Calculated properties

According to DFT-PBEsol, YTaO₄ (yttrium tantalate) [I4̄m2] (remark: doubtful) has a conduction-band effective mass of 0.48 m_0. According to DFT-PBEsol, InGa₅N₆ [Cm] has a conduction-band effective mass of 0.14 m_0. At the DFT-r2SCAN level, PbCl2 [P42/mnm] shows a conduction-band effective mass of 0.63 m_0. At the DFT-PBE level, KInTe₂ [I4/mcm] (biaxially strained by +4.5% in the (110) plane) shows a conduction-band effective mass of 0.36 m_0. According to GLLB-SC, In₂B₂N₃P [Pmm2] (at 2 GPa) has a conduction-band effective mass of 0.26 m_0. At the rev-vdW-DF2 level, tetragonal bismuth oxybromide [P4/nmm] (ε = +1.5% along [100], all other strain components zero) shows a conduction-band effective mass of 0.39 m_0. At the AM05 level, CsNbO₃ (cesium niobate) [Amm2] shows a conduction-band effective mass of 1.44 m_0. According to DFT-PBE, LuLaTa₂O₈ [P2] has a conduction-band effective mass of 2.19 m_0. According to DFT (LDA), Al₃PAs₂ [P3m1] has a conduction-band effective mass of 0.32 m_0. At the DFT-r2SCAN level, CdZn3S2Te2 [Cmm2] shows a conduction-band effective mass of 0.15 m_0. According to DFT-PBE, K₃ScF₂Cl₄ [I4/mmm] (remark: doubtful) has a conduction-band effective mass of 0.64 m_0. According to DFT (LDA), a nanosheet of MoTe₂ (molybdenum ditelluride) (in-plane uniaxial ε = +1.6%, ⊥ shortest lattice translation) has a conduction-band effective mass of 0.53 m_0. At the DFT-PBE level, ordered AlP₀.₂Sb₀.₈ [R3m] (remark: doubtful: the gap is so narrow that the bands may be inverted) shows a conduction-band effective mass of 0.12 m_0. At the WC level, KYZr₂O₆ [P4/mmm] shows a conduction-band effective mass of 0.50 m_0. At the DFT-r2SCAN level, Li₂TaNbO₆ [R3] (at 4.5 GPa) (remark: doubtful: the result may have an error that comes from the set-up or the analysis) shows a conduction-band effective mass of 1.41 m_0. According to DFT-PBEsol, Pb₃S₂Se [Cmcm] has a conduction-band effective mass of 0.15 m_0. At the LDA (VWN) level, CuBiBr₂I₂ [P2/m] (remark: doubtful: the gap is so narrow that the bands may be inverted) shows a conduction-band effective mass of 0.41 m_0. According to DFT-PBEsol, SrCdF₄ [P4/nmm] has a conduction-band effective mass of 0.57 m_0. At the DFT-PBEsol level, SbS₂ [C2/c] (remark: doubtful: the gap is so narrow that the bands may be inverted) shows a conduction-band effective mass of 0.49 m_0. At the DFT-PBEsol level, thortveitite-type indium disilicate (biaxially strained by +2% in the (001) plane) shows a conduction-band effective mass of 0.34 m_0. According to mBJ, α-SnCN₂H₅I₃ [Amm2] ([010] axis strained uniaxially by +1.5%) has a conduction-band effective mass of 0.26 m_0. According to DFT-r2SCAN, anatase-type zirconia has a conduction-band effective mass of 0.65 m_0. At the DFT-PBEsol level, Ag₄HfS₄ [I4̄2m] shows a conduction-band effective mass of 0.30 m_0. According to r²SCAN+rVV10, AlB₂N₃ [Fmm2] has a conduction-band effective mass of 0.64 m_0. According to RPBE, RbBr (rubidium bromide) [Fm3̄m] (cell parameters taken from RbI) has a conduction-band effective mass of 0.47 m_0. According to DFT-r2SCAN, B3NPAs [P3m1] has a conduction-band effective mass of 0.29 m_0. According to DFT (LDA), InAl₂F₉ [P4/mmm] (at 3 GPa) has a conduction-band effective mass of 0.68 m_0. According to DFT-PBEsol, MgY2O4 [I4/mmm] has a conduction-band effective mass of 0.51 m_0. At the WC level, CsPbBr₂Cl [P4/mmm] ((100) biaxial strain, ε_∥ = +1.6%, ε_⊥ = 0) shows a conduction-band effective mass of 0.21 m_0. At the DFT-r2SCAN level, cubic rubidium hexafluorosilicate (ε = +1% along [001], all other strain components zero) shows a conduction-band effective mass of 0.54 m_0. According to DFT (LDA), BeCd₂ZnSe₄ [Pmm2] has a conduction-band effective mass of 0.10 m_0. At the DFT-PBE level, KScTi2O6 [Amm2] shows a conduction-band effective mass of 5.00 m_0.